DFT results

Within PBE, MgZnRh4O8 (F-43m) is found to have a Hill-averaged shear modulus GH of 55.95 GPa, a Young's modulus (Voigt–Reuss–Hill average) of 151.5 GPa, a highest phonon frequency at q = 0 for the cell used in the calculation of 583.8 cm-1, a ΔH_mix relative to ZnRh2O4 (Fd-3m) and MgRh2O4 (Fd-3m) of -1.674 meV atom⁻¹, an isotropic Poisson ratio (VRH) of 0.354 and a longitudinal wave speed cL in a polycrystal of 6.153 km/s.
TaNb5W6 (Cm) was studied in PET-OMat-S (machine-learned potential), where its Hill-averaged shear modulus GH equals 65.27 GPa, its Young's modulus (Voigt–Reuss–Hill average) equals 178.7 GPa, its highest phonon frequency at q = 0 for the cell used in the calculation equals 251.6 cm-1 and its ΔH_mix relative to NbW (Amm2) and TaW (Amm2) equals 0.035 meV atom⁻¹.
ScGaIn2O6 (R3) was studied in MACE-MPA-0 (machine-learned potential), where its Hill-averaged shear modulus GH equals 67.24 GPa, its Young's modulus (Voigt–Reuss–Hill average) equals 176.8 GPa, its highest phonon frequency at q = 0 for the cell used in the calculation equals 597.8 cm-1, its ΔH_mix relative to ScInO3 (R-3) and GaInO3 (R-3) equals 19.29 meV atom⁻¹, its isotropic Poisson ratio (VRH) equals 0.315 and its longitudinal wave speed cL in a polycrystal equals 6.411 km/s.
In6AlP5As2 (R3m) was studied in PET-OMAD-S (machine-learned potential), where its Hill-averaged shear modulus GH equals 30.06 GPa, its Young's modulus (Voigt–Reuss–Hill average) equals 77.73 GPa, its elastic stiffness c11 equals 109.7 GPa, its elastic stiffness c12 equals 42.45 GPa, its elastic stiffness c13 equals 35.51 GPa and its elastic stiffness c33 equals 117.3 GPa.